Compound, Space group, System, Theory, Result
LaInSe2, R-3m, on the lattice of YInSe2, M06-SX, calculated Eg^dir 1.323 eV
ZrSn2, I4/mcm, on the lattice of NbSn2, DFT (LDA), calculated electronic band gap 0.00 eV
GaTaO4, #12, -, SevenNet-0+D3(BJ) (machine-learned potential), bulk modulus B 173 GPa
FePt4, I4/m, -, DFT-PBEsol, mean density of states in a window of roughly ±0.2 eV centred on EF 1.293 states/eV per atom; DOS spin polarization near EF -12.45 %; G_Hill 86.70 GPa; isotropic Young's modulus in the Voigt–Reuss–Hill (VRH) scheme 234.1 GPa; C11 360.2 GPa; C12 196.3 GPa
CuRuCo4Ni4, #10, -, MACE-MPA-0 (machine-learned potential), "G_Hill 94.83 GPa; isotropic Young's modulus in the Voigt–Reuss–Hill (VRH) scheme 246.1 GPa; highest zone-center phonon frequency of the computed cell 303.2 cm^-1; E_mix (ref. RuCo2Ni2 and CuCo2Ni2, both R-3m) 28.77 meV/atom; Poisson's ratio from the Hill-averaged bulk and shear moduli 0.297; polycrystalline longitudinal sound velocity 5.972 km/s"
Hg5S4Te, #82, -, PET-OMat-S+D3(BJ) (machine-learned potential), C44 20.20 GPa; Poisson's ratio from the Hill-averaged bulk and shear moduli 0.378; polycrystalline longitudinal sound velocity 3.006 km/s; polycrystalline transverse sound velocity 1.333 km/s; Debye temperature (elastic) 148.2 K
BaMnP, #129, -, DFT-PBEsol, volume per atom 24.1 Å3/atom
Cs2MgCdAs2, #115, -, DSH, calculated electronic band gap 1.58 eV